## bare Ru(0001) versus methylated amorphous SiO2 (a model of SiOCH), with 2.8 Si-CH3 and 1.4 OH per nm², initial uptake of tricarbonyl(trimethylenemethane)ruthenium after the inhibitor N,N-dimethylaniline (100 Pa; a full layer wherever it stays), precursor gas at 10 Pa
transition-state theory on optB88-vdW//r²SCAN+rVV10 (no better than guessing on published processes) results
remark: r2SCAN+rVV10 missed its lab check on sticking probabilities; first steps on ideal surfaces, not a film's selectivity; one patch of a glass that a learned potential made; the limits are for a further step that takes 1 s or no time; the slab may have a lower form; this approach missed its lab check on selectivity; uptake on Ru(0001) is rough; uptake on SiOCH may be too low
lower limit of the common logarithm of the Ru(0001)-to-SiOCH uptake-rate ratio at 250 °C: -5.3
lower limit of the common logarithm of the Ru(0001)-to-SiOCH uptake-rate ratio at 350 °C: -4.5
upper estimate of log10 of the uptake rate on Ru(0001) relative to SiOCH at 250 °C: -3.6
upper estimate of log10 of the uptake rate on Ru(0001) relative to SiOCH at 350 °C: -1.0